## GeSiN2O (Cc)
DFT-PBE results
volume: 13.2 Å³ per atom

## TiVSi4 (Amm2)
MACE-MPA-0 (machine-learned potential) results
volume: 13.5 Å³ per atom